Calculations on a metal-ferroelectric-metal stack of (001)-oriented Pca2_1 Hf<sub>0.5</sub>Zr<sub>0.5</sub>O<sub>2</sub> and Si-terminated CoSi<sub>2</sub>(001) at zero bias (8 cation planes thick, ordered alloy, fluorite-type CoSi2 strained to fit the film, abrupt single-domain model, polarization counted from cubic fluorite, with 1/2 F added for each outermost cation at its top interface, polarized away from the top interface) with RPBE on r2SCAN+rVV10 geometries (remark: not checked against measurements; the electrode is strained by up to 5.1%; an electrode reconstructed; includes any change in the interface's reconstruction) yield an energy change from the stoichiometric interface (relative to F2 at 0 K, uncorrected) of -3.61 eV per F added.